Compound; Space group; System; Functional; Remark; Result
wurtzite-structure AlN with 41.7% of its cation sites occupied by Gd; -; zero external stress, single Al₂₈Gd₂₀N₄₈ SQS cell, concerted ferroelectric switching via layered hexagonal geometry; r2SCAN; "the same calculation in r2SCAN+rVV10 missed its lab check; real films switch at far lower fields"; "Ec,int from the path's maximum slope, forward direction 20.6 MV/cm; intrinsic coercive field from the maximum slope of the switching path, backward 23.2 MV/cm"
Mo((CH3)3CN)2(N(CH3)2)2 adsorbed on Mo(110) precovered with 4.6 H per nm²; -; 1.75 nm² cell; rev-vdW-DF2; -; "net adsorbate charge (Bader partitioning of the electron density) -1.53 e; change in work function due to adsorption -1.27 eV; harmonic ν_max of the adsorbate 3068 cm^-1"
dicobalt hexacarbonyl tert-butylacetylene adsorbed on a free monolayer of MoS2, with one top S in 16 missing; -; coverage 0.72 per nm², intact; HSE06-D3//r2SCAN+rVV10; not checked against measurements; electronic adsorption energy ΔE_ads, exothermic negative -1.27 eV
hexagonal TaN; P-6m2, No. 187; F bound to the N vacancy, F coordination: 6 Ta + 8 N; r2SCAN; -; "closest F-Ta contact 2.30 Å; closest F-N contact 2.89 Å; off-centre distance of fluorine from the closest ideal nitrogen site (vacated) 0.00 Å"
amorphous TiO2 with 4.1 OH per nm²; -; "reaction O-[C4H12NSi]* + TiCl4 → O-TiCl3* + [C4H12NSi]Cl* at a full inhibitor layer of bis(dimethylamino)dimethylsilane (bound by SiMe2(NMe2)2 + H* → SiC4H12N* + C2H7N; 2.0 per nm²), less one molecule per cell,, 1.46 nm² cell"; rev-vdW-DF2//r2SCAN+rVV10; "not checked against measurements; one patch of a glass that a learned potential made"; "TS energy relative to separated reactants 0.15 eV; activation energy from the adsorbed state 0.99 eV; reaction energy from the separated reactants to the adsorbed products -0.65 eV"
a-SiO₂ with 1.4 free OH/nm²; -; ligand transfer O* + SO2Cl2 → O-SO2Cl* + Cl*, which hands Cl to a top Si atom (originally bonded to 4 O), 1.45 nm² surface cell; r2SCAN+rVV10; "not checked against measurements; one patch of a glass that a learned potential made; the site is in a strained three-membered ring; the surface is metastable, as it has a lower form"; "adsorption energy before reaction (negative if bound) -0.63 eV; reaction energy referenced to the separated reactants -1.55 eV; energy change of reaction from isolated reactants to product, best site found -1.71 eV"
clean molybdenum (110) versus OH-terminated amorphous SiO₂ (4.1 OH/nm²); -; "initial uptake of MoO2Cl2 after the inhibitor 1,3-dimethylimidazol-2-ylidene (100 Pa; a full layer wherever it stays), precursor partial pressure 10 Pa"; transition-state theory on r2SCAN+rVV10 (no better than guessing on published processes); "this method missed its lab check on sticking probabilities; first steps on ideal surfaces, not a film's selectivity; one patch of a glass that a learned potential made; the limits are for a further step that takes 1 s or no time; the slab has a lower form; this approach missed its lab check on selectivity; uptake on Mo(110) may be too high"; "lower limit of log10 of the uptake-rate ratio Mo(110)/SiO₂ at 250 °C 0.0; orders of magnitude by which uptake on Mo(110) is faster than on SiO₂ at 250 °C, upper limit 2.2"
a-Ta₂O₅ with an OH site density of 4.7 sites/nm²; -; "bis(ethylcyclopentadienyl)ruthenium adsorbed on a full inhibitor layer of aniline (bound by aniline + OH* → C6H6N* + H2O; 3.9 per nm²), 1.27 nm² supercell"; ωB97M-V//r2SCAN+rVV10; "not checked against measurements; one patch of a glass that a learned potential made; the slab has a lower form"; molecular E_ads, negative for exothermic adsorption -0.87 eV
free-standing (101) slab of tetragonal (P42/nmc) HfO₂ with 6 cation layers; -; indexed with a = 3.6 Å, b = 3.6 Å, c = 5.2 Å, no adsorbates, Be-doped in the second cation layer, 1 Be on Hf sites and 1 O vacancy per 45 Å² cell; one-shot HSE06 on r2SCAN+rVV10 orbitals and geometries; "not checked against measurements; the doped film is only metastable"; solution energy (taking up wurtzite BeO and giving off monoclinic HfO2) 1.201 eV per Be
GaN; P63mc; I1 stacking fault on (0001), under 3% compressive strain along the plane's normal, counting the work against that constant stress; r2SCAN; not checked against measurements; fault energy per unit area 32.4 mJ/m²
amorphous In-Ga-Zn oxide (In:Ga:Zn = 3:1:1); -; "In atom (bonded to 5 O; 3.24 Å from the defect) at interstitial H (charge -1; as H on metal; nearest metals In at 1.9 Å, In at 2.1 Å, In at 2.9 Å, In at 3.2 Å and In at 3.7 Å)"; HSE06 on r2SCAN geometries; "such values missed their lab check, which had only other elements; a learned potential made the glass; usually not the lowest form at this charge; includes a lasting rearrangement of the glass"; C_Q (e²qQ/h) of ¹¹⁵In -350 MHz
monoclinic InGaZnO₄; P2/m, No. 10; defect pair of a Mg substitutional on Zn and a Zn antisite on the Ga site, Ga and Zn ordered in rows, charge 0, spin 1/2, about C1 symmetry, nucleus: Zn with 4 O at 1.94 to 1.99 Å, part of the defect, 2.54 Å from the atom with the most spin; HSE06; the isotropic part lacks core polarization; "⁶⁷Zn principal hyperfine coupling constant (smallest in magnitude) -14.9 MHz; intermediate-magnitude principal value of the ⁶⁷Zn hyperfine tensor -20.9 MHz; largest-magnitude principal value of the ⁶⁷Zn hyperfine tensor -21.2 MHz"
NbOCl → NbO + Cl (gas phase); -; -; ωB97M-V//ωB97X-D3(BJ); not checked against measurements; dissociation energy at 0 K 4.57 eV
vacant O site near the boundary between HfO₂/SiO₂ and a Si₀.₇₅Ge₀.₂₅(001) layer constrained to the in-plane Si lattice constant; -; 2.2 Å into the amorphous SiO2 from interface 1, the upper (001) face of Si0.75Ge0.25 against SiO2, at a site bonded to 2 Si, Fermi level at the VBM of Si0.75Ge0.25, against O2 molecules; HISS; "one site in one model; not checked against measurements"; defect formation energy E_f for q = 0 5.91 eV
isolated Ru adatom on Nb(100); -; -; transition-state theory on PBEsol with r2SCAN+rVV10's prefactor; "the same calculation in r2SCAN+rVV10 missed its lab check on barriers; the prefactor is assumed, and may be tenfold off"; "Γex per path for adatom exchange with a surface atom at 25 °C 1.7e-16 s⁻¹; Γex per path for adatom exchange with a surface atom at 100 °C 8.5e-11 s⁻¹; Γex per path for adatom exchange with a surface atom at 250 °C 0.00026 s⁻¹; Γex per path for adatom exchange with a surface atom at 400 °C 1.0 s⁻¹"
gas-phase dissociative ionization e⁻ + ZnEtF → ZnF⁺ + C2H5 + 2 e⁻; -; -; r2SCAN-D4//ωB97X-D3(BJ); not checked against measurements; 0 K thermochemical threshold energy 12.45 eV
Mo(NH₃)Cl* → Mo(NH₂)Cl* + H* on the Mo/N-terminated β-Mo₂N(001) surface; -; -; harmonic transition-state theory on rev-vdW-DF2; this method missed its lab check on barriers; "lg(k_fwd/s⁻¹) at 200 °C 6.0; lg(k_fwd/s⁻¹) at 300 °C 6.9; lg(k_fwd/s⁻¹) at 400 °C 7.6"
Cl-covered Si₀.₅Ge₀.₅(100)-(2×1) in which both atoms of every dimer carry one Cl each; -; reaction PCl3 → PCl2* + Cl* (opening one of the surface's Si-Ge bonds), 1.22 nm² supercell; r2SCAN+rVV10; one random arrangement of the alloy; "newly formed P-Ge bond length in the product 2.46 Å; newly formed Cl-Si bond length in the product 2.07 Å"
C; Fd-3m; N on C's site next to interstitial H, in its lowest form at each charge; HSE06; -; "Ω_rel at q = 0 4.6 Å^3; slope of the defect formation energy versus biaxial strain in the (001) plane (tensile positive) for charge state 0 -236 meV/%; rate of change of the formation energy with uniaxial-stress tensile strain along [110], q = 0, lowest value over orientations -259 meV/%; strain derivative of the defect formation energy for uniaxial stress along [110] (tensile strain positive), charge state 0, maximum over defect orientations 25 meV/%"
reaction CF₃CF₂CH₃(g) + e⁻ → C₂F₅(g) + CH₃⁺(g) + 2e⁻; -; parent molecule: 1,1,1,2,2-pentafluoropropane; ωB97M-V//ωB97X-D3(BJ); -; 0 K thermochemical threshold energy 14.01 eV
uncovered (111) face of copper; -; "surface Cu atom (bonded to 9 Cu, and to O of the adsorbate; 0.1 Å above the adsorbate-free surface's top heavy atom; one of 2 alike) beside the adsorbed product of the step MoO2Cl2 → MoO2Cl* + Cl*, adsorbate coverage of 1.14 per nm²"; r2SCAN on r2SCAN+rVV10 geometries; the product may have lower forms; "Cu Bader charge (ground state) 0.14 e; Cu Bader charge (core-hole state, incl. hole charge) 0.64 e"
nitrogen dangling bond with two Si back-bond neighbors near the interface between nitrided SiO₂ and Si(001); -; 1.9 Å into the amorphous SiO2 from interface 2, total charge 0, reaction: N-H → bare N + H on a nearby anion; r2SCAN + transition-state theory with a kT/h prefactor; "one path at one site in one model; not checked against measurements"; "log₁₀ of the forward reaction rate (s⁻¹) including zero-point energy at 125 °C -24.5; log₁₀ of the forward reaction rate (s⁻¹) including zero-point energy at 400 °C -9.0; log10(k_rev/s⁻¹) with zero-point energy correction at 125 °C 6.5; log10(k_rev/s⁻¹) with zero-point energy correction at 400 °C 9.4"
HfO₂:V,N (P21/c monoclinic) with 3.12% cation-site V and 1.56% anion-site N; -; zero pressure, one Hf₃₁VO₆₃N SQS; HSE06 on r2SCAN+rVV10 geometries; not checked against measurements; energy relative to the polar o-phase (Pca2_1) -69.5 meV per formula unit
the reaction CH3N(CH2)CHCH(CH3)O* → CH3CH(O)CHN(CH2)CH2* + H* on Si-terminated NiSi2(111); -; -; rev-vdW-DF2; not checked against measurements; surface reaction energy ΔE, each adsorbate in its own cell -0.01 eV
gaseous VH3⁺; -; quartet, rearranged, cation of: vanadium trihydride; ωB97X-D3(BJ); -; zero-point energy EZP 0.523 eV
Si(100)-(2×1), with one NH2 and one H on each dimer, and every NH2 on the same side of the row; -; band of the umbrella of CH3 bonded to Si (3 modes per cell) at the reacting site after the step N-H* + SiMe3(NMe2) → N-SiMe3* + HNMe2, 1.2 nm² cell; r2SCAN+rVV10; "not checked against measurements; this method's intensities are noisy on Si and Ge, and weak ones by twofold or more; the product may have lower forms"; infrared intensity per cell for polarization perpendicular to the surface 25 km/mol
amorphous In-Zn oxide (In:Zn = 5:1); -; "In atom (bonded to 6 O; 3.24 Å from the defect) at interstitial H (charge -1; as H on metal; nearest metals In at 1.9 Å, In at 1.9 Å, In at 2.1 Å, In at 3.0 Å and In at 3.2 Å)"; HSE06 on r2SCAN geometries; "such values missed their lab check, which had only other elements; a learned potential made the glass; usually not the lowest form at this charge; the sign means little, as η is near 1"; C_Q (e²qQ/h) of ¹¹⁵In 196 MHz
the gas-phase dissociative ionization e⁻ + FSO3H → SO2(OH) + F⁺ + 2 e⁻; -; parent molecule: fluorosulfonic acid; CCSD(T)//ωB97X-D3(BJ); not checked against measurements; 0 K thermochemical threshold energy 21.90 eV
the gas-phase dissociative electron attachment e⁻ + n-C3F7 → C3F6 + F⁻; -; parent molecule: heptafluoropropyl radical; PBE0-D3(BJ)//ωB97X-D3(BJ); not checked against measurements; 0 K thermochemical threshold energy -0.67 eV
unsupported (210) nanosheet comprising 5 cationic layers of antipolar Pbca-HfO₂; -; indices based on a 10.0 × 5.2 × 5.0 Å unit cell, bare surfaces; r2SCAN+rVV10; not checked against measurements; "surface stress fxx (x along the 5.04 Å cell edge, tensile > 0) -1.87 N/m; in-plane surface stress normal to the 5.04 Å lattice vector (positive = tensile) 3.89 N/m; absolute shear surface stress along the 5.04 Å lattice vector 0.00 N/m"
amorphous In-Ga-Zn oxide (In:Ga:Zn = 1:3:6); -; random atom, defect-free; LAK ΔSCF on r2SCAN geometries; "not checked against measurements; a learned potential made the glass"; "O 1s core-level shift (CLS) from the mean O 1s BE of the defect-free film, maximum across 32 sites 0.82 eV; O 1s ΔBE spread (1σ over 32 sites) 0.43 eV; ΔBE(O 1s) vs. the defect-free film's O mean, avg. of the 4 sites bonded to 2 Ga + 1 Zn 0.38 eV; ΔBE(O 1s) vs. the defect-free film's O mean, avg. of the 3 sites bonded to 1 Ga + 2 Zn -0.16 eV; ΔBE(O 1s) vs. the defect-free film's O mean, avg. of the 5 sites bonded to 1 Ga + 3 Zn 0.05 eV; O 1s XPS binding-energy shift from the element's average in the defect-free film (mean over the 6 sites with a bonding environment of 1 In, 1 Ga and 2 Zn) 0.03 eV"
Ti₂AlC MAX phase; -; monocrystalline with (0001) top facet, current flow in the plane of that facet and normal to [11-20], zero surface specularity; r2SCAN + a Boltzmann size-effect model; "not checked against measurements; its bulk resistivity comes from a calculation that missed its lab check"; "film resistivity ρ at t = 5 nm, T = 295 K 11.7 μΩ-cm; film resistivity ρ at t = 10 nm, T = 295 K 10.0 μΩ-cm; film resistivity ρ at t = 20 nm, T = 295 K 9.14 μΩ-cm"